Compound  Space group  Case  Functional  Result
Rh2ZnSe4  Fd-3m  temperature: 300  derived from AMSET without the carriers' screening of phonons (r²SCAN's bands fitted to HSE06's, with spin-orbit coupling), and from the phonons' Boltzmann equation (r²SCAN+rVV10)  peak figure of merit with electrons at 600 K for the lattice scaled from 300 K 0.79
ordered Ga0.75Al0.25N  Cm  -  r2SCAN  largest coupling of a longitudinal thickness vibration 2.1 %; largest longitudinal piezoelectric strain coefficient 2.9 pC/N; largest longitudinal piezoelectric stress coefficient 0.88 C/m²; largest transverse coefficient e31,f of a clamped film 0.68 C/m²; largest longitudinal piezoelectric voltage coefficient 31.0 mV m/N; largest harvesting figure e31,f²/ε 5.0 GPa
ordered In0.25Al0.75As  I-42m  temperature: 300  r2SCAN  lattice thermal conductivity in its best direction at 300 K by the Boltzmann equation in r2SCAN 29.81 W/(m K); mean lattice thermal conductivity with one isotope of each element at 300 K by the Boltzmann equation in r2SCAN 28.49 W/(m K); share of the heat-carrying phonons' scattering that is by four-phonon collisions at 300 K by the Boltzmann equation in r2SCAN 12.0 %; free path beyond which half of the heat is carried at 300 K by the Boltzmann equation in r2SCAN 353.8 nm; lattice thermal conductivity along a at 300 K by the Boltzmann equation in r2SCAN 29.81 W/(m K); lattice thermal conductivity along b at 300 K by the Boltzmann equation in r2SCAN 29.81 W/(m K)
SnCu3  P63/mmc  -  r2SCAN  lowest thermal expansion in any direction at 300 K by r2SCAN 15.4 10⁻⁶/K; highest thermal expansion in any direction at 300 K by r2SCAN 21.0 10⁻⁶/K